Computed values

PBEsol on r2SCAN geometries run on tungsten (W) (Im-3m, cubic), ruthenium impurity atoms dissolved (remark: the same calculation in r2SCAN missed its lab check on differences between solutes) finished: equilibrium activation energy of diffusion by vacancies, from its most stable site = 4.58 eV
HSE06 run on α-quartz SiO2 (P3221), interstitial Cu, net spin 0 μB at charge +1 and 1 μB at charge 0 (remark: one charge is never the lowest (negative U); from an extrapolated curve; such values missed their lab check) finished: relaxation energy (charge 0, from the geometry of charge +1) = 1.81 eV
HSE06 run on zinc-blende aluminum arsenide, point defect Co_{Al} finished: distance from the Co atom to its nearest neighbour, As (charge 0) = 2.42 Å, displacement of the Co atom from the lattice site (charge 0) = 0.01 Å, distance from the Co atom to its nearest neighbour, As (charge -1) = 2.43 Å, displacement of the Co atom from the lattice site (charge -1) = 0.02 Å
r2SCAN run on monoclinic ZrO2 (P21/c), C on O's site next to a vacancy of O, in its lowest form at each charge (remark: the supercell may bias an open shell's anisotropy; not checked against measurements) finished: lowest principal value of the elastic dipole (positive if it expands the crystal) (charge -1, Fermi level at the valence band top) = 3.9 eV, middle principal value of the elastic dipole (positive if it expands the crystal) (charge -1, Fermi level at the valence band top) = 5.4 eV, highest principal value of the elastic dipole (positive if it expands the crystal) (charge -1, Fermi level at the valence band top) = 10.0 eV
r2SCAN ΔSCF on r2SCAN+rVV10 geometries run on bare C54-TiSi2(001), surface Ti atom (bonded to 8 Si, and to F of the adsorbate; level with the adsorbate-free surface's top heavy atom) beside intact adsorbed HF, coverage 0.64 per nm² (remark: its lab check passed, but had no case like this; the thin slab distorts; the surface is metastable, as it has a lower form; its calibration, in a metal, may not carry over) finished: core-level Ti 2p3/2 binding energy (from the Fermi level, calibrated to one measured line) = 454.00 eV
a mean-field microkinetic model on RPBE//rev-vdW-DF2 (worse than guessing on published processes) run on thermal atomic layer deposition of TaSi2 from TaI5 followed by Si2H6 on the Si-terminated TaSi2(10-12) surface, doses: 10 Pa for 2 s then 100 Pa for 10 s, with 5 s purges (remark: this model missed its lab check; growth from the precursor alone may be false; saturation is unsure, as dense layers rebuild the surface; self-limited growth) finished: net Si growth per cycle (400 °C) = 6.2 atoms/nm², net Ta growth per cycle (400 °C) = 3.1 atoms/nm²
r2SCAN ΔSCF run on ordered Hf0.5Zr0.5O2 (Pc, monoclinic), point defect Ge_{Hf}, polar orthorhombic phase, Hf and Zr in alternate (001) planes, charge 0, atom: O with 1 Ge at 1.86 Å, 1 Hf at 2.22 Å and 1 Zr at 2.26 Å, 1.9 Å from the defect (remark: such values missed their lab check) finished: core-level O 1s binding-energy shift (relative to the same site in the perfect crystal) = 0.28 eV, core-level O 1s binding-energy shift (relative to the mean over O's sites in the perfect crystal) = 0.06 eV, initial-state part of the O 1s shift (relative to the same site in the perfect crystal) = 0.35 eV, final-state (screening) part of the O 1s shift (relative to the same site in the perfect crystal) = -0.07 eV
PBEsol run on Ruddlesden-Popper Sr4Ti3O10, (001) film at -2% biaxial strain, space group Cmce, the ideal Ruddlesden-Popper cell's axes a ≤ b, single domain at 0 K and fixed strain (remark: the same calculation in r2SCAN+rVV10 missed its lab check) finished: mean static permittivity = 82.1, static permittivity normal to the film = 54.4, static permittivity along a = 95.9, static permittivity along b = 95.9, static permittivity along c = 54.4
LAK on r2SCAN geometries run on amorphous In-Zn oxide (In:Zn = 2:1), O atom (bonded to 2 In and 1 Zn at 1.95 to 2.11 Å), defect-free, quenched sample 2 (remark: such values missed their lab check; a learned potential made the glass) finished: quadrupole coupling C_Q of ¹⁷O = 3.97 MHz
r2SCAN+rVV10 run on single Pt adatom on the Al(111) surface finished: energy change on exchange with a surface atom = -0.825 eV
r2SCAN run on ditantalum nitride (Ta2N) (P-31m, trigonal), vacancy-mediated migration of Mn, substitutional on the Ta site, paired with V_Ta finished: Bader charge of Mn (in the lowest state) = 0.64 e, magnetic moment of Mn (in the lowest state) = 3.37 μB, relaxation volume (in the lowest state) = -6.5 Å³, shortest Mn-N distance (in the lowest state) = 2.10 Å
PBEsol on r2SCAN+rVV10 geometries run on NbN/Hf0.5Zr0.5O2/NbN capacitor (polar Pca2_1 (001) film, (110) electrodes, short-circuited), thickness: 8 cation planes, alloy: ordered, electrodes: NbN (B1) strained to the film, model: abrupt single-domain, P reference: cubic fluorite (remark: the same calculation in r2SCAN+rVV10 missed its lab check; includes any change in the interface's bonding) finished: change in the electron barrier on polarization switching (pointing away from the electrode minus toward it) = 1.23 eV
B3LYP-D4/C-PCM with no outer waters run on aqueous [Fe(NH3)2(H2O)4]³⁺ ion, geometry: octahedral, multiplicity: 6 finished: highest harmonic wavenumber = 3798 cm-1
r2SCAN+rVV10//rev-vdW-DF2 run on CH3CH2CH3/Ru(0001) (remark: the same calculation in rev-vdW-DF2 missed its lab check on binding energies) finished: harmonic free energy of adsorption at 10 Pa (200 °C) = 0.53 eV, harmonic free energy of adsorption at 10 Pa (300 °C) = 0.74 eV, harmonic free energy of adsorption at 10 Pa (400 °C) = 0.96 eV
PBEsol ΔSCF on r2SCAN geometries run on α-Al2O3 (R-3c), C on Al's site next to F on O's site, charge 0, atom: F with 3 Al at 1.84 to 2.09 Å, part of the defect (remark: such values missed their lab check, which had only other elements) finished: core-level F 1s binding-energy shift (relative to F on O's site at charge +1) = -0.70 eV
ωB97M-V/C-PCM//B3LYP-D4 with no outer waters run on [Ni(C2H3O2)(H2O)5]⁺(aq) + C2H3O2⁻(aq) ⇌ [Ni(C2H3O2)2(H2O)3](aq) + 2 H2O, ligand, in any protonation state: acetate (remark: the same calculation in ωB97M-V/SMD missed its lab check) finished: log10 of the binding constant at 25 °C = 8.9